PBEsol run on In5N2P3 (Cm), (010) surface, 3.9 Å thick film finished: surface energy σ = 0.61 J m⁻²
HISS+SOC run on Ta3MoGa2C2 (P3m1), (11-20) surface, 4.6 Å film (remark: doubtful: it includes the strain energy of another functional's geometry) finished: surface energy σ = 2.72 J m⁻²
r2SCAN+rVV10 run on NiCaPN (P4/nmm), (100) surface, 10.9 Å thick film finished: surface energy σ = 1.62 J m⁻²
r2SCAN+rVV10 run on barium calcium bismuth bromide (BaCaBiBr) (R-3m), (10-11) surface, 13.5 Å thick film finished: surface energy σ = 0.57 J m⁻²
PET-OMAD-S (machine-learned potential) run on lanthanum cobalt nitride (La6Co2N) (C2/m), (110) surface, 3.7 Å thick film finished: surface energy σ = 0.76 J m⁻²
HISS run on hafnium tantalum niobium carbide (HfTa2NbC4) (R3m), (11-20) surface, 4.8 Å thick film (remark: doubtful: it includes the strain energy of another functional's geometry) finished: surface energy σ = 4.01 J m⁻²
PBEsol run on sodium cadmium arsenide (Na4CdAs2) (R-3m), (11-20) surface, 10.2 Å thick film finished: surface energy σ = 0.36 J m⁻²
PBEsol+D3 run on copper cadmium indium sulfide (CuCd2InS4) (I-42m), (100) surface, 11.3 Å thick film (remark: doubtful: it includes the strain energy of another functional's geometry) finished: surface energy σ = 1.23 J m⁻²
GAM run on nickel platinum fluoride (Ni2PtF8) (C2/m), (001) surface, 4.2 Å thick film (remark: not the ground state; doubtful: it includes the strain energy of another functional's geometry) finished: surface energy σ = 0.12 J m⁻²
PET-OMat-S (machine-learned potential) run on barium palladium tin antimonide (BaPd2SnSb) (P2_1/m), (010) surface, 9.3 Å thick film finished: surface energy σ = 0.59 J m⁻²
PET-MAD-S 1.6 (machine-learned potential) run on ScPdSi (P-6m2), (11-20) surface, 6.3 Å film (remark: doubtful: the cells may differ in a second way, such as a distortion that only some of them made, so their differences needn't come from the stated change) finished: surface energy σ = 1.79 J m⁻²
r2SCAN run on gadolinium copper oxide (GdCuO2) (R-3m), (11-20) surface, 3.6 Å thick film finished: surface energy σ = 0.86 J m⁻²